crystal  symmetry  case  method  remark  result
ordered KCd0.5Zn0.5P  #59  -  the study of doping limits (r2SCAN, against HSE06's band edges)  -  p-type doping limit above the valence-band top -0.65 eV; n-type doping limit below the conduction-band bottom -0.36 eV
Cu2Sc6O(11-2) slab  #14  -  r2SCAN+rVV10  -  surface energy 1.77 J/m2
Sc2Pt2O7(110) slab  #227  -  r2SCAN  -  ionization energy 5.19 eV
RuSc3Cl4  #87  -  r2SCAN+rVV10  -  density 3.07 g/cm³; energy above competing phases 34 meV/atom; cohesive energy 4.92 eV/atom; states at Fermi level 0.16 per eV per atom
Hf2Al5Sc14N12  #51  -  r2SCAN  -  net moment 0.00 μB/atom
Ti6Ni17Si7  I4mm  -  r2SCAN  -  energy of formation -0.69 eV/atom
NbCoSn  F-43m  (100) surface, no spin  r2SCAN  -  surface energy 2.44 J/m2
Al2Pt2Mg(112) slab  #139  -  PBEsol  -  work function 4.13 eV
Cu23ZnAs7PoS32  Cm  -  HSE06  -  density 4.53 g/cm³; energy above competing phases 20 meV/atom
TaSrRb2O3N  #7  -  r2SCAN+rVV10  -  density 6.18 g/cm³; cohesive energy 5.35 eV/atom
Ga4Ni8Fe2TiGe(110) slab  #123  -  r2SCAN  on the TiNi4Ga2Ge side of (110), next to Ni and Ti  energy of NH3's fragments side by side in r2SCAN -1.41 eV
Mg2BaLi2Si2  #166  -  r2SCAN+rVV10  -  density 2.72 g/cm³; energy above competing phases -5 meV/atom; cohesive energy 3.05 eV/atom; states at Fermi level 0.07 per eV per atom
BiTi11Ge11TaO48  #38  -  HSE06  -  volume 10.1 Å³/atom
Zn4Pt9Ni2Mg(101) slab  #47  -  r2SCAN  -  surface energy 1.55 J/m2
W3Sb  #129  -  r2SCAN  -  bulk modulus 107 GPa
AgYO2(20-21) slab  #194  -  r2SCAN  may be polar  surface energy 1.04 J/m2